- La₂NiPtSn [Pm]: MACE-MPA-0 (machine-learned potential) volume 24.2 Å³/atom